ordered Y3Sn0.5Si0.5C (Fm-3m, No. 225)
functional: PBEsol
frequency of the lowest Γ-point optical mode (negative values denote imaginary frequencies): 48.94 cm^-1

SnGeBi2Te5 (R3m), +2.4% uniaxial strain along [1-100]
functional: rVV10
frequency of the lowest Γ-point optical mode (negative values denote imaginary frequencies): 21.45 cm^-1

InNiAu (F-43m, No. 216), fixed AuAgIn cell
functional: r²SCAN
frequency of the lowest Γ-point optical mode (negative values denote imaginary frequencies): 52.60 cm^-1

SnAg2Cu2Sb (P4mm, No. 99)
functional: r²SCAN
frequency of the lowest Γ-point optical mode (negative values denote imaginary frequencies): 58.53 cm^-1

ZnBeGe2As4 (I-4, No. 82), -0.5% axial strain in the [110] direction
functional: HSE06
frequency of the lowest Γ-point optical mode (negative values denote imaginary frequencies): 90.41 cm^-1

Ga6InP7 (Imm2, No. 44), +0.8% isotropic strain within the (001) plane
functional: PBEsol
frequency of the lowest Γ-point optical mode (negative values denote imaginary frequencies): 58.11 cm^-1
mean clamped-ion dielectric constant: 10.89
long-wavelength index of refraction (isotropic average): 3.300

Ta3Ge4Si2 (C222, No. 21)
functional: PET-MAD-S 1.6 (machine-learned potential)
frequency of the lowest Γ-point optical mode (negative values denote imaginary frequencies): 112.8 cm^-1

CrMo4 (I4/m, No. 87)
functional: SevenNet-l3i5 (machine-learned potential)
frequency of the lowest Γ-point optical mode (negative values denote imaginary frequencies): 105.2 cm^-1

NbCoCu4 (F-43m)
functional: SevenNet-0 (machine-learned potential)
frequency of the lowest Γ-point optical mode (negative values denote imaginary frequencies): 34.21 cm^-1

AlAu (Pnma, No. 62)
functional: HSE06
frequency of the lowest Γ-point optical mode (negative values denote imaginary frequencies): 42.42 cm^-1

MoTiS4 (R3m, No. 160), -2.4% axial strain in the [1-100] direction
functional: r²SCAN+D3(BJ)
frequency of the lowest Γ-point optical mode (negative values denote imaginary frequencies): 31.60 cm^-1

CsCl-type InPd, -0.8% axial strain in the [110] direction
functional: LDA
frequency of the lowest Γ-point optical mode (negative values denote imaginary frequencies): 145.4 cm^-1

AlMnCr (I4mm, No. 107)
functional: r²SCAN
frequency of the lowest Γ-point optical mode (negative values denote imaginary frequencies): 277.2 cm^-1

B4 magnesium selenide, +1.2% isotropic strain within the (11-20) plane
functional: r²SCAN
frequency of the lowest Γ-point optical mode (negative values denote imaginary frequencies): 60.23 cm^-1
orientation-averaged phonon thermal conductivity at room temperature: 25.62 W m⁻¹ K⁻¹
in-plane (⊥ c) lattice thermal conductivity at room temperature: 24.68 W m⁻¹ K⁻¹
c-axis lattice thermal conductivity at room temperature: 27.50 W m⁻¹ K⁻¹
directionally averaged lattice thermal conductivity at room temperature without isotope scattering: 28.50 W m⁻¹ K⁻¹

PbGaAlSe4 (P4/nbm), on the lattice of PbGaAlS4
functional: MACE-MPA-0 (machine-learned potential)
frequency of the lowest Γ-point optical mode (negative values denote imaginary frequencies): 15.62 cm^-1

monoclinic barium metaplumbate perovskite, fixed SrPbO3 cell
functional: PBEsol
frequency of the lowest Γ-point optical mode (negative values denote imaginary frequencies): 49.99 cm^-1

Ga3InN3As (Cm, No. 8)
functional: PBEsol
frequency of the lowest Γ-point optical mode (negative values denote imaginary frequencies): 68.23 cm^-1

Hf3TaAs (Pm-3m)
functional: HSE06
frequency of the lowest Γ-point optical mode (negative values denote imaginary frequencies): -68.97 cm^-1

zinc hexafluorostannate (ZnSnF6) (R-3, No. 148)
functional: MACE-MPA-0 (machine-learned potential)
frequency of the lowest Γ-point optical mode (negative values denote imaginary frequencies): 91.16 cm^-1

YSi2 (P6/mmm), +1.6% uniaxial strain along [0001], other dimensions held
functional: r²SCAN
frequency of the lowest Γ-point optical mode (negative values denote imaginary frequencies): 117.4 cm^-1

Mo3Co (Immm, No. 71)
functional: SevenNet-l3i5 (machine-learned potential)
frequency of the lowest Γ-point optical mode (negative values denote imaginary frequencies): 70.35 cm^-1

Ge5C (P21, No. 4), +4.5% axial strain in the [010] direction
functional: PBEsol
frequency of the lowest Γ-point optical mode (negative values denote imaginary frequencies): 51.60 cm^-1

double perovskite strontium aluminum tantalate
functional: PET-OMat-S (machine-learned potential)
frequency of the lowest Γ-point optical mode (negative values denote imaginary frequencies): 29.62 cm^-1

SnAg3F7 (Cm, No. 8), under 2 GPa
functional: PBEsol
frequency of the lowest Γ-point optical mode (negative values denote imaginary frequencies): 38.92 cm^-1